formula, case, functional, remark, ¹⁷O C_Q [MHz]
low-density a-InGaZnO4 (ρ = 5.24 g/cm³), "O atom (bonded to 1 Ga and 2 Zn at 1.80 to 1.95 Å), no defects, quench #3", HSE06 on r2SCAN geometries, "such values missed their lab check; a learned potential made the glass; the sign means little, as η is near 1", -3.78